DFT results

formula	system	theory	remark	effective activation energy of defect diffusion, charge state +2, 100 to 400 °C [eV]	lg(D<sub>0</sub> / cm² s⁻¹), charge state +2, Arrhenius fit over 100–400 °C
O-vacancy defect in a-InGaZnO<sub>4</sub> cooled at 3 K ps⁻¹	number of atoms: 168, sample index: 6	r2SCAN + transition-state theory	a learned potential made the glass; not checked against measurements	1.33	-1.4